According to r²SCAN with a full core hole, the O atom (of those within 4 Å) whose 1s level changes most at an O vacancy (charge 0) in amorphous In-Ga-Zn oxide (In:Ga:Zn = 3:2:1) (remark: such values missed their lab check; a learned potential made the glass; some sites may ionize in a larger cell; some sites aren't minima in HSE06; some sites include a lasting rearrangement of the glass) has a centroid of the O K-edge absorption (over 528 to 548 eV, with 1 eV broadening, calibrated to ZnO's measured peak, mean over the 3 sites where it's bonded to 3 In) of 538.24 eV, a centroid of the O K-edge absorption (over 528 to 548 eV, with 1 eV broadening, calibrated to ZnO's measured peak, mean over the 7 sites where it's bonded to 1 In, 1 Ga and 1 Zn) of 538.55 eV, a shift of the onset of the O K-edge absorption (relative to the same atom without the defect, mean over 32 sites) of -0.31 eV, a shift of the onset of the O K-edge absorption (relative to the same atom without the defect, lowest of 32 sites) of -1.02 eV, a shift of the onset of the O K-edge absorption (relative to the same atom without the defect, highest of 32 sites) of 0.30 eV and a scatter (1σ) of the shift of the onset of the O K-edge absorption (over 32 sites) of 0.29 eV.